Calculated properties

[r2SCAN+rVV10] wurtzite AlN with Si on 6.25% of the cation sites and compensating vacancies on 2.08% of the cation sites, (0001) film at +2% biaxial strain, one quasi-random Al44Si3N48 cell, lowest unconstrained path found for polarization reversal in 48 formula units: volume per cation at the transition state = 21.35 Å^3, c/a ratio in the transition-state geometry = 1.567, computed energy gap (at the transition state) = 3.21 eV
[r2SCAN+rVV10] layered hexagonal AlN alloyed with Mg and Hf (8.33% and 8.33% of the cation sublattice, respectively), flat layers imposed, pinned to the wurtzite polymorph's (0001) surface mesh, biaxial in-plane strain of +1%, cation disorder from a single Al40Mg4Hf4N48 SQS: volume per cation = 19.62 Å^3, axial ratio c/a = 1.379, average biaxial film stress σf (compressive negative) = -22.7 GPa
[r2SCAN+rVV10] polar Pca2₁ phase of HfO2 with 6.25 cat.% In and compensating vacancies on 1.56% of O sites, uniform switching through the tetragonal structure, (111) film, ε_biax = 0%, one quasirandom Hf30In2O63 cell: volume per cation at the transition state = 33.18 Å^3, computed energy gap (at the transition state) = 4.11 eV
[r2SCAN+rVV10] rocksalt (RS) AlN supercell with substitutional doping of 8.33 Ti per 100 cations and 8.33 C per 100 anions, cell and ions relaxed to zero stress, single Al44Ti4C4N44 SQS cell: volume per cation = 16.88 Å^3
[r2SCAN+rVV10] Al,V-codoped polar orthorhombic ZrO2 (Pca2₁) with 3.12% Al and 3.12% V on the cation sites, cell and ions relaxed to zero stress, single Zr30AlVO64 SQS cell: volume per cation = 33.79 Å^3, average polar anion displacement relative to the fluorite structure = 0.245 Å
[r2SCAN+rVV10] ZrO2 (Pca2₁), lattice-matched to the polar phase's (101) plane under -1% biaxial strain, in its own preferred orientation by energy: volume per cation = 33.51 Å^3, average biaxial film stress σf (compressive negative) = -3.9 GPa
[r2SCAN+rVV10] wurtzite ZnO with Mn on 16.7% of the cation sites, stress-free, one quasi-random Zn40Mn8O48 cell, lowest unconstrained path found for polarization reversal in 48 formula units (remark: an electronic state is unsure): volume per cation at the transition state = 24.36 Å^3, c/a ratio in the transition-state geometry = 1.599
[r2SCAN+rVV10] polar orthorhombic (Pca21) HfO2 with Sc on 6.25% of the cation sites and P on 6.25% of the cation sites, stress-free, one quasi-random Hf28Sc2P2O64 cell, uniform polarization reversal through the tetragonal structure (remark: the tetragonal structure is distorted): volume per cation at the transition state = 33.24 Å^3, computed energy gap (at the transition state) = 4.51 eV
[r2SCAN+rVV10] polar Pca2₁ phase of Hf0.75Zr0.25O2 with 12.5 cat.% Gd and compensating vacancies on 3.12% of O sites, zero pressure, single Hf21Zr7Gd4O62 SQS realization, lowest switching path found with all atoms free to move independently, 32 f.u. (remark: 4f levels left out): volume per cation at the transition state = 34.20 Å^3, computed energy gap (at the transition state) = 4.36 eV
[r2SCAN+rVV10] (Sr,W)-codoped HfO2 in the non-polar Pbcn phase, with Sr on 3.12% and W on 3.12% of cation sites, cell and ions relaxed to zero stress, single Hf30SrWO64 SQS cell: volume per cation = 36.43 Å^3
[r2SCAN+rVV10] layered hexagonal AlN alloyed with In and Y (4.17% and 4.17% of the cation sublattice, respectively), flat layers imposed, cell and ions relaxed to zero stress, single Al44In2Y2N48 SQS cell: volume per cation = 20.41 Å^3, axial ratio c/a = 1.269
[r2SCAN+rVV10] HfO2:Ti (Pca2₁, Ti on 6.25% of cation sites), -2% biaxially strained (111) film, disorder represented by a single Hf30Ti2O64 SQS, concerted polarization flip, polar and spacer layers exchanging roles: volume per cation at the transition state = 33.39 Å^3, computed energy gap (at the transition state) = 3.68 eV
[r2SCAN+rVV10] arsenic-substituted GaN in the wurtzite structure at an anion-site concentration of 4.17%, unstressed, Ga48N46As2 simulation cell, polarization switching of 48 f.u. along the lowest unconstrained path identified: volume per cation at the transition state = 23.74 Å^3, c/a ratio in the transition-state geometry = 1.626, computed energy gap (at the transition state) = 1.55 eV
[r2SCAN+rVV10] Ca and Zr co-doped wurtzite AlN (8.33% and 8.33% of cation sites, respectively), (0001) film, -2% biaxial strain, Al40Ca4Zr4N48 SQS cell, homogeneous polarization switching via the h-BN-like structure: volume per cation at the transition state = 20.22 Å^3, c/a ratio in the transition-state geometry = 1.505, computed energy gap (at the transition state) = 2.18 eV
[r2SCAN+rVV10] layered hexagonal GaN alloyed with Mg and Si (8.33% and 8.33% of the cation sublattice, respectively), flat layers imposed, pinned to the wurtzite polymorph's (0001) surface mesh, biaxial in-plane strain of +2%, cation disorder from a single Ga40Mg4Si4N48 SQS: volume per cation = 21.62 Å^3, axial ratio c/a = 1.478, average biaxial film stress σf (compressive negative) = -9.3 GPa
[r2SCAN+rVV10] Li and Zr co-doped wurtzite GaN (8.33% and 16.7% of cation sites, respectively), cell relaxed to zero stress, single Ga36Zr8Li4N48 SQS, all units switched together via the layered hexagonal phase: volume per cation at the transition state = 23.16 Å^3, c/a ratio in the transition-state geometry = 1.359, computed energy gap (at the transition state) = 1.36 eV
[r2SCAN+rVV10] Mg,Nb-codoped polar orthorhombic HfO2 (Pca2₁) with 3.12% Mg and 6.25% Nb on the cation sites, cell and ions relaxed to zero stress, single Hf29Nb2MgO64 SQS cell: volume per cation = 32.91 Å^3, average polar anion displacement relative to the fluorite structure = 0.284 Å
[r2SCAN+rVV10] polar Pca2₁ phase of Hf0.5Zr0.5O2 with 12.5 cat.% La and compensating vacancies on 3.12% of O sites, polar-phase (001) in-plane lattice, ε∥ = -2%, this phase in its lowest-energy epitaxial orientation, single quasirandom Hf14Zr14La4O62 supercell: volume per cation = 34.54 Å^3, average biaxial film stress σf (compressive negative) = -3.0 GPa
[r2SCAN+rVV10] antipolar orthorhombic (Pbca) ZrO2 with Sr on 3.12% of the cation sites and W on 3.12% of the cation sites, stress-free, one quasi-random Zr30SrWO64 cell: volume per cation = 33.83 Å^3
[r2SCAN+rVV10] Hf0.25Zr0.75O2:Si (Pca2₁, Si on 6.25% of cation sites), cell and ions relaxed to zero stress, single Zr23Hf7Si2O64 SQS cell (remark: a more distorted form of the stress-free polar phase is lower): volume per cation = 33.54 Å^3, average polar anion displacement relative to the fluorite structure = 0.212 Å
[r2SCAN+rVV10] Ca and Hf co-doped wurtzite AlN (8.33% and 8.33% of cation sites, respectively), (0001) epitaxial film, 0% biaxial strain, alloy modeled by one Al40Ca4Hf4N48 SQS, polarization reversal of 48 formula units along the lowest path found without constraints: volume per cation at the transition state = 22.64 Å^3, c/a ratio in the transition-state geometry = 1.591, computed energy gap (at the transition state) = 3.12 eV
[r2SCAN+rVV10] antipolar orthorhombic (Pbca) ZrO2 with Si on 3.12% of the cation sites and Sn on 3.12% of the cation sites, stress-free, one quasi-random Zr30SiSnO64 cell: volume per cation = 33.41 Å^3
[r2SCAN+rVV10] Ca and Sn co-doped wurtzite AlN (25% and 25% of cation sites, respectively), cell relaxed to zero stress, single Al24Ca12Sn12N48 SQS, all units switched together via the layered hexagonal phase: volume per cation at the transition state = 24.94 Å^3, c/a ratio in the transition-state geometry = 1.275, computed energy gap (at the transition state) = 0.74 eV
[r2SCAN+rVV10] polar o-Hf0.5Zr0.5O2 co-doped with cation-site La (3.12%) and anion-site H (1.56%), fully relaxed, one Zr16Hf15LaO63H SQS, uniform shift-across (SA) switching path through Pbcm, O passing through the cation planes: volume per cation at the transition state = 33.04 Å^3, computed energy gap (at the transition state) = 4.50 eV
[r2SCAN+rVV10] layered hexagonal (held flat) GaN with Lu on 33.3% of the cation sites, clamped to the wurtzite phase's (0001) plane at +2% biaxial strain, one quasi-random Ga32Lu16N48 cell: volume per cation = 24.57 Å^3, axial ratio c/a = 1.412, average biaxial film stress σf (compressive negative) = -8.5 GPa
[r2SCAN+rVV10] polar Pca2₁ phase of Hf0.25Zr0.75O2 with 12.5 cat.% Sc and compensating vacancies on 3.12% of O sites, cell and ions relaxed to zero stress, single Zr21Hf7Sc4O62 SQS cell: volume per cation = 33.62 Å^3, average polar anion displacement relative to the fluorite structure = 0.216 Å
[r2SCAN+rVV10] Sr-doped layered hexagonal Zn0.67Mg0.33O (16.7% of cation sites, layers held flat), cell and ions relaxed to zero stress, single Zn24Mg16Sr8O48 SQS cell: volume per cation = 24.79 Å^3, axial ratio c/a = 1.265
[r2SCAN+rVV10] polar Pca2₁ phase of Hf0.5Zr0.5O2 with 6.25 cat.% Er and compensating vacancies on 1.56% of O sites, (001) epitaxial film, -2% biaxial strain, alloy modeled by one Hf15Zr15Er2O63 SQS, polarization reversal of 32 formula units along the lowest path found without constraints (remark: 4f levels left out): volume per cation at the transition state = 33.07 Å^3, computed energy gap (at the transition state) = 3.99 eV
[r2SCAN+rVV10] ZnS (wurtzite), Mg content 25% of cation sites, zero pressure, single Zn36Mg12S48 SQS realization, lowest switching path found with all atoms free to move independently, 48 f.u.: volume per cation at the transition state = 41.14 Å^3, c/a ratio in the transition-state geometry = 1.630, computed energy gap (at the transition state) = 2.91 eV
[r2SCAN+rVV10] Na-doped tetragonal (P42/nmc) Hf0.5Zr0.5O2 with Na on 6.25% of cation sites and compensating vacancies on 4.69% of O sites, cell and ions relaxed to zero stress, single Hf15Zr15Na2O61 SQS cell (remark: the tetragonal cell is distorted, and is tetragonal only on average): volume per cation = 33.23 Å^3
[r2SCAN+rVV10] polar Pca2₁ phase of HfO2 with 6.25 cat.% Sc and compensating vacancies on 1.56% of O sites, (111) epitaxial film, +1% biaxial strain, alloy modeled by one Hf30Sc2O63 SQS, polarization reversal of 32 formula units along the lowest path found without constraints: volume per cation at the transition state = 33.31 Å^3, computed energy gap (at the transition state) = 4.19 eV
[r2SCAN+rVV10] Al0.75Sc0.25N (wurtzite, anion-site occupancy: C 2.08%, O 2.08%), cell relaxed to zero stress, single Al36Sc12CN46O SQS, all units switched together via the layered hexagonal phase: volume per cation at the transition state = 21.38 Å^3, c/a ratio in the transition-state geometry = 1.286, computed energy gap (at the transition state) = 1.97 eV